Calculations on RbNa3Mg4F12 [R3] with r²SCAN yield a formation energy per atom of -3.49 eV/atom.